Q: What does r2SCAN+rVV10//rev-vdW-DF2 give for the reaction Ti(N(CH3)2)2(Cp)* → Ti(N(CH3)2)2* + (Cp)* on N/Ti-terminated TiN(100) (remark: the same calculation in rev-vdW-DF2 missed its lab check; DFT didn't follow the whole path)?
A: The activation barrier from the adsorbed reactant is 1.19 eV.

Task: estimate the optB88-vdW//rev-vdW-DF2 result for CCHCHCC* → CHCHCC* + C* on Mo(111) (remark: the same calculation in rev-vdW-DF2 missed its lab check; a much lower path may exist).
Answer: activation barrier from the adsorbed reactant 1.30 eV

Task: estimate the rev-vdW-DF2 result for the reaction RhCp(CO)2* → RhCp(CO)* + CO* on Rh(111) precovered with 12.7 H per nm² (supercell area of 1.57 nm²) (remark: this method missed its lab check on clean surfaces' barriers).
Answer: activation barrier from the adsorbed reactant 0.11 eV, energy of the transition state relative to the gas-phase reactant -2.47 eV and energy of the transition state less that on the clean surface, both relative to the gas 0.65 eV

Q: What does optB88-vdW//rev-vdW-DF2 give for surface decomposition of SiHF* to SiF* + H* on the Si termination of tetragonal-phase WSi2(112) (remark: the same calculation in rev-vdW-DF2 missed its lab check; the surface itself rearranges; the barrier may be too low, as DFT didn't follow the whole path)?
A: The activation barrier from the adsorbed reactant is 0.68 eV.

Q: What does rev-vdW-DF2 give for surface decomposition of SiH2I2* to SiHI2* + H* on the Si termination of tetragonal-phase MoSi2(112) (remark: this method missed its lab check)?
A: The activation barrier from the adsorbed reactant is 0.23 eV and the energy of the transition state relative to the gas-phase reactant is -0.41 eV.

Q: What does optB88-vdW//rev-vdW-DF2 give for the reaction BH2OC(CH3)(CHC(CH3)(O))* → BHOC(CH3)(CHC(CH3)(O))* + H* on Cu(111) (remark: the same calculation in rev-vdW-DF2 missed its lab check)?
A: The activation barrier from the adsorbed reactant is 0.67 eV and the energy of the transition state relative to the gas-phase reactant is 0.47 eV.

Q: What does r2SCAN+rVV10//rev-vdW-DF2 give for the reaction cyclo[C(CH(CH)(CH2))CCHC(CH3)(O)CCH]* → CH3C(O)CCHC(CCH)CH(CH)CH2* on Ru(10-15) (remark: the same calculation in rev-vdW-DF2 missed its lab check)?
A: The activation barrier from the adsorbed reactant is 1.12 eV.

Task: estimate the r2SCAN+rVV10//rev-vdW-DF2 result for the reaction Mo(NH)(OH)Cl* → Mo(OH)Cl* + NH* on Mo/N-terminated β-Mo2N(001) (remark: the same calculation in rev-vdW-DF2 missed its lab check; a much lower path may exist).
Answer: activation barrier from the adsorbed reactant 1.30 eV

Q: What does rev-vdW-DF2 give for the surface reaction SiClN(C(CH3)(NCH(CH3)2))(CH(CH3)2)(ads) → SiN(C(CH3)(NCH(CH3)2))(CH(CH3)2)(ads) + Cl(ads) on δ-Ni2Si(100) with Ni termination (lattice parameters b < a < c) (remark: this method missed its lab check)?
A: The activation barrier from the adsorbed reactant is 0.27 eV.

Task: estimate the optB88-vdW//rev-vdW-DF2 result for the reaction CN* → C* + N* on Al-terminated θ-CuAl2(001) (remark: the same calculation in rev-vdW-DF2 missed its lab check; the surface itself rearranges).
Answer: activation barrier from the adsorbed reactant 1.41 eV

Task: estimate the rev-vdW-DF2 result for the reaction Ru(tmm)* → Ru* + tmm* on Ru/Si-terminated CsCl-type RuSi(110) (tmm: trimethylenemethane) (remark: this method missed its lab check).
Answer: activation barrier from the adsorbed reactant 1.83 eV

Task: estimate the r2SCAN+rVV10//rev-vdW-DF2 result for the reaction Ti(CH3C(CH3)O)* → Ti* + CH3C(CH3)O* on Si-terminated C54-TiSi2(111) (remark: the same calculation in rev-vdW-DF2 missed its lab check; the barrier may be too low, as DFT didn't follow the whole path).
Answer: activation barrier from the adsorbed reactant 1.58 eV

Q: What does RPBE//rev-vdW-DF2 give for the surface reaction CH2CCHC_ads → CH2CCC_ads + H_ads on NiSi(111), Ni/Si termination?
A: The activation barrier from the adsorbed reactant is 1.64 eV.

Q: What does rev-vdW-DF2 give for Ta(NH)Br3* isomerization to Ta(HBr)NBr2* on ε-TaN(10-11) (N termination) (remark: this method missed its lab check; only an estimate, as no saddle converged)?
A: The activation barrier from the adsorbed reactant is 2.24 eV.

Task: estimate the r2SCAN+rVV10//rev-vdW-DF2 result for WHCl5(ads) → WCl5(ads) + H(ads) on the W(110) surface (remark: the same calculation in rev-vdW-DF2 missed its lab check; a pose with a barely broken bond is lower; the saddle is mainly another motion than the bond's breaking).
Answer: activation barrier from the adsorbed reactant 0.13 eV

Task: estimate the optB88-vdW//rev-vdW-DF2 result for the elementary step CpAl(N(CH3)2)2* → CpAl(N(CH3)2)* + N(CH3)2* over IrAl(110) with mixed Al/Ir termination (remark: the same calculation in rev-vdW-DF2 missed its lab check).
Answer: activation barrier from the adsorbed reactant 1.13 eV and energy of the transition state relative to the gas-phase reactant -2.24 eV

Q: What does rev-vdW-DF2 give for the reaction BC* → B* + C* on Al/Rh-terminated RhAl(110) (remark: this method missed its lab check)?
A: The activation barrier from the adsorbed reactant is 1.48 eV.

Task: estimate the optB88-vdW//rev-vdW-DF2 result for the reaction SiClI2* → SiI2* + Cl* on Si-terminated ZrSi2(021) (axes c < a < b) (remark: the same calculation in rev-vdW-DF2 missed its lab check; the saddle has no imaginary mode on a rigid slab; the surface itself rearranges; the saddle is mainly another motion than the bond's breaking).
Answer: activation barrier from the adsorbed reactant 0.45 eV

Task: estimate the RPBE//rev-vdW-DF2 result for CH3C(C)NCCH(ads) → CH3C(C)NC(ads) + CH(ads) on mixed-terminated (Co/Si) CoSi(100).
Answer: activation barrier from the adsorbed reactant 1.41 eV

Task: estimate the r2SCAN+rVV10//rev-vdW-DF2 result for Co(CH3NC(CH3)NCH2)* → Co* + CH3NC(CH3)NCH2* on Co(0001) (remark: the same calculation in rev-vdW-DF2 missed its lab check).
Answer: activation barrier from the adsorbed reactant 0.68 eV

Task: estimate the RPBE//rev-vdW-DF2 result for CH3N(CH)CH2(ads) → CH3N(C)CH2(ads) + H(ads) on the Ir(111) surface.
Answer: activation barrier from the adsorbed reactant 0.76 eV

Task: estimate the r2SCAN+rVV10//rev-vdW-DF2 result for CHNH* → CH* + NH* on Si-terminated NiSi2(111) (remark: the same calculation in rev-vdW-DF2 missed its lab check; the surface itself rearranges).
Answer: activation barrier from the adsorbed reactant 2.05 eV

Q: What does rev-vdW-DF2 give for the reaction Pt(MeCp)(CH3)2* → Pt(MeCp)(CH3)* + CH3* on Pt(111) (remark: this method missed its lab check)?
A: The activation barrier from the adsorbed reactant is 0.71 eV.

Q: What does RPBE//rev-vdW-DF2 give for the reaction SiH4* → SiH3* + H* on Si-terminated CoSi2(111) precovered with 3.6 CO per nm² (supercell area of 1.12 nm²) (remark: the reactant is unbound in this method, so this means little)?
A: The activation barrier from the adsorbed reactant is 0.80 eV.